Simulation summary

HSE06 gives monoclinic yttrium indium nitride Y3InN4 (C2/m) (ordered, space group C2/m, 42% unlike pairs) a calculated band gap of 2.07 eV. HSE06@PBE predicts that tetragonal strontium zirconium lead oxide Sr2ZrPbO6 (P4/mmm) (at the lattice parameters of Ba2ZrPbO6) has a calculated band gap of 2.71 eV.